Calculated properties

r2SCAN shifted to the HSE06 gap gives CaCuF4 (Cmc2_1, no. 36) a static index of refraction (electronic only) of 1.51, an electronic dielectric constant of 2.29, a n at 589 nm of 1.53, a long-wavelength refractive-index anisotropy of 0.097, a birefringence (λ = 589 nm) of 0.106 and an Abbe's number of 41.
HSE06 predicts that Sr2ZnBiSb (Cmc2_1, no. 36) has a calculated E_g^dir of 0.80 eV, a calculated energy gap including spin-orbit interaction of 0.42 eV and a calculated minimum direct band gap with spin-orbit coupling of 0.44 eV.
r2SCAN+rVV10 gives Ag2SbCl8 (C2/m) an average volume per atom of 26.1 Å³ per atom.
HSE06 predicts that VSe2Br2 (P-1, no. 2) has a calculated E_g^dir of 2.15 eV.
r2SCAN predicts that La4NSeS2 (P2/m) has an imaginary part of the dielectric constant due to interband transitions at 3 eV of 2.8 and an imaginary part of the dielectric constant due to interband transitions at 5 eV of 5.0.
r2SCAN + spin-orbit coupling gives C11H11NO3S (P-1, no. 2) a valence-band spin-splitting energy of 0.00 meV, a k-linear spin-splitting coefficient of the valence band of 0.00 eV Å, a spin splitting of the conduction band of 0.00 meV and a conduction band spin splitting parameter α_c of 0.00 eV Å.
r2SCAN predicts that Sc4TiAu5 (P4/mmm, no. 123) has a logarithmic volume derivative of the magnetic moment of 0.82 and a hydrostatic bulk modulus of 120 GPa.
r2SCAN gives Sc3CuGa3Ge2 (P-62m) a mean Bader atomic volume of scandium of 11.7 Å3, a mean Bader atomic volume of copper of 15.9 Å3, a mean Bader atomic volume of gallium of 18.0 Å3 and a mean Bader atomic volume of germanium of 24.7 Å3.
r2SCAN gives VRuRh2 (P4/mmm, no. 123) a distance between nearest rhodium atoms of 2.66 angstrom and a nearest-neighbour bond length d(V–Ru) of 2.66 angstrom.
r2SCAN shifted to the HSE06 gap gives NZP-type RbZr2(AsO4)3 a n_⊥c (λ = 589 nm) of 1.71 and a refractive index n_c at 589 nm of 1.73.
r2SCAN predicts that Y5Ag4Al (P4/mmm, no. 123) has an average volume per atom of 23.8 Å³ per atom.
r2SCAN shifted to the HSE06 gap gives M-diniobium pentoxide (I4/mmm, no. 139) a lowest photon energy with direct absorption coefficient α_dir ≥ 1 μm⁻¹ of 4.12 eV, a calculated onset–gap separation (E_onset − E_gap) of 1.26 eV, a lowest photon energy with direct absorption coefficient α_dir ≥ 10 μm⁻¹ of 4.49 eV, a direct contribution to the absorption coefficient at 589 nm of 0.00 per μm and a limiting efficiency of a 0.5-micrometre-thick solar cell based on the direct absorption spectrum of 0.2 %.
r2SCAN predicts that RbPbSbO4 (P21/m) has a valence-band separation E_v1 − E_v2 of 0.00 eV.
r2SCAN gives Sr2Rh3Ge (R-3m, no. 166) a CIE L* of 81, a CIE a* of -2, a yellowness (b*) of 6 and a C* of 6.
r2SCAN predicts that Ca6GaAl (I4/mmm) has a CIE L* of 85, a CIE a* of 0.00, a yellowness (b*) of 20 and a C* of 20.
r2SCAN+rVV10 gives SrMo6Te8 (R-3, no. 148) an average partial charge on strontium by Bader partitioning of 1.48 e, an average partial charge on molybdenum by Bader partitioning of 0.58 e and an average partial charge on tellurium by Bader partitioning of -0.62 e.
r2SCAN+U gives Rb2Cr2O(AsO4)2 (Pnma, no. 62) an effective density of states in the valence band at room temperature of 1.6e+20 cm⁻³, a valence-band separation E_v1 − E_v2 within the VBM spin channel of 0.11 eV and an E_VBM − E_VBM(opposite spin) of 0.12 eV.
r2SCAN predicts that K2CeAs2O6 (P-3m1, no. 164) has an average volume per atom of 19.3 Å³ per atom.
r2SCAN+U predicts that NaAgMn2Cl6 (R3, no. 146) has an average partial charge on sodium by Bader partitioning of 0.88 e, an average partial charge on silver by Bader partitioning of 0.63 e, an average partial charge on manganese by Bader partitioning of 1.47 e and an average partial charge on chlorine by Bader partitioning of -0.74 e.
r2SCAN+rVV10 gives CdTc2O8 (P-3m1) an average partial charge on cadmium by Bader partitioning of 1.53 e, an average partial charge on technetium by Bader partitioning of 2.63 e and an average partial charge on oxygen by Bader partitioning of -0.85 e.
r2SCAN shifted to the HSE06 gap gives AgCd2WO6 (C2/m, no. 12) a refractive index n for 589 nm light polarised nearly perpendicular to (010) of 1.79, a refractive index at 589 nm at 11° to the c axis of 1.60 and a 589 nm index of refraction with vibration direction approximately normal to (100) of 2.32.
r2SCAN predicts that Zr3Pd4P4 (Pm, no. 6) has a N(E_F) of 0.11 per eV per atom.
r2SCAN+rVV10 predicts that La5IrSe4 (I4/mmm) has a Drude plasma frequency of 3.05 eV, a r.m.s. Fermi speed of 4.00 ×10⁵ m/s, a product of resistivity and mean free path of 25.1 ×10⁻¹⁶ Ω m², a smallest principal plasma frequency of 1.87 eV, a largest intraband plasma frequency of 3.49 eV and a best-axis ρλ of 20.4 ×10⁻¹⁶ Ω m².
r2SCAN predicts that LiBC4O8 (Pnma) has a V_zz at the Li nucleus of 0.142 ×10²¹ V/m², an EFG asymmetry parameter η at the Li site of 0.88, an absolute value of the nuclear quadrupole coupling constant of lithium of 0.137 MHz, a highest Li NQR frequency of 0.077 MHz, a V_zz at the B nucleus of -0.52 ×10²¹ V/m² and an EFG asymmetry parameter η at the B site of 0.78.
r2SCAN+rVV10 predicts that Ni2SnTe2 (P63/mmc) has a Te 5s PDOS per atom integrated over occupied states of 1.9, a tellurium 5s band centre (filled states only, Fermi level at zero) of -11.48 eV, a Te 5p PDOS per atom integrated over occupied states of 4.2 and a tellurium 5p band centre (filled states only, Fermi level at zero) of -3.27 eV.
r2SCAN predicts that lithium tetrahydroxyborate (LiB(OH)4) (Pbca, no. 61) has an electron effective mass along the b axis of 0.57 m_0, an electron effective mass along [100] of 0.57 m_0 and an electron effective mass along [001] of 0.61 m_0.
r2SCAN predicts that AuZn2Ga8 (C2/m) has a bare intraband plasma frequency ħω_p of 5.70 eV, an unscreened plasma energy (minimum over polarisation directions) of 4.82 eV, a lowest plasmon frequency of 13.41 eV, a localized surface plasmon resonance quality factor −ε_1/ε_2 at 633 nm of 0.71, a solar absorptivity of the opaque material of 24 % and a fraction of daylight transmitted by a 10-nm-thick film of 12 %.
r2SCAN gives V4Al5 (I4/mmm) an average volume per atom of 14.7 Å³ per atom.
r2SCAN predicts that Nb2CSb MAX phase (P63/mmc) has a second-order elastic constant C11 of 258 GPa, a second-order elastic constant C12 of 112 GPa, a second-order elastic constant C13 of 149 GPa, a second-order elastic constant C33 of 287 GPa and a second-order elastic constant C44 of 118 GPa.
r2SCAN predicts that RbCd(SCN)3 (P2_1/c, no. 14) has a valence-band separation E_v1 − E_v2 of 0.00 eV.
r2SCAN gives LiGdYbS3 (C2/m, no. 12) a modulus of the Gd atomic spin moment with SO coupling of 6.95 Bohr magnetons and a total spin magnetization with SOC of 0.06 μB per formula unit.
r2SCAN shifted to the HSE06 gap gives KCuPdS5 (P2_1/m, no. 11) a refractive index at 589 nm at 14° to the c axis of 3.31, an index of refraction along b at a wavelength of 589 nm of 3.99 and a 589 nm refractive index along an indicatrix axis inclined at 27° to a of 4.54.